vanadium aluminum nitride V$_{2}$AlN in P6$_{3}$/mmc, hexagonal by DFT (PBEsol) -> density 5.20 g/cm³, energy above competing phases 3 meV/atom, states at Fermi level 0.61 per eV per atom
L12 In$_{3}$Y by DFT (r2SCAN) -> density 7.33 g/cm³, energy above competing phases -96 meV/atom, cohesive energy 3.36 eV/atom, states at Fermi level 0.49 per eV per atom